Computed values

Task: estimate the HSE06 result for erbium incorporated on the tungsten sublattice (Er_W) in scheelite-type barium tungstate (1 out of 4) (remark: doubtful).
Answer: calculated widest gap near the Fermi level 2.528 eV

Task: estimate the HSE06+D3(BJ) result for Bi3InTe6 (Cm) (remark: doubtful).
Answer: calculated widest gap near the Fermi level 0.252 eV and calculated gap between filled and empty levels 0.252 eV